Computed values

At the r2SCAN level, CsSnI2Br [Pmmm] shows an energy of formation of -1.25 eV per atom.